{"formula": "La2NiSnO6", "sg": "P21/c", "xc": "r²SCAN", "largest atomic moment [μB]": 1.65, "magnetisation [T]": 0.00, "lead of parallel spins over the best other order [meV per magnetic atom]": -7}